DFT results

r2SCAN+rVV10 predicts that the Co adatom on pseudomorphic 2 ML Rh/Cu(111) (remark: probably depends on the cell's size; the slab's magnetism may be an artefact; the added element's arrangement is assumed) has a nearest-neighbor Rh distance at the saddle point of the minimum-barrier hop of 2.32 angstrom, a perpendicular height at the transition state for the most favourable hop, referenced to the clean surface's highest atom of 1.46 angstrom, a net Bader charge at the saddle point of the lowest-energy hopping path of 0.43 e and a Hirshfeld spin moment (absolute value) of the diffusing adatom at the top of the lowest hopping barrier of 2.38 Bohr magnetons. r2SCAN+rVV10 gives a single Co adatom on a single pseudomorphic layer of Rh on Ir(111) (remark: the added element's arrangement is assumed) a nearest-neighbor Rh distance at the saddle point of the minimum-barrier hop of 2.36 angstrom, a perpendicular height at the transition state for the most favourable hop, referenced to the clean surface's highest atom of 1.88 angstrom, a net Bader charge at the saddle point of the lowest-energy hopping path of 0.37 e and a Hirshfeld spin moment (absolute value) of the diffusing adatom at the top of the lowest hopping barrier of 2.36 Bohr magnetons. DFT-PBEsol gives an isolated Ti adatom on Rh(111) a nearest-neighbor Rh distance at the saddle point of the minimum-barrier hop of 2.20 angstrom, a perpendicular height at the transition state for the most favourable hop, referenced to the clean surface's highest atom of 1.71 angstrom, a net Bader charge at the saddle point of the lowest-energy hopping path of 1.14 e and a Hirshfeld spin moment (absolute value) of the diffusing adatom at the top of the lowest hopping barrier of 0.00 Bohr magnetons.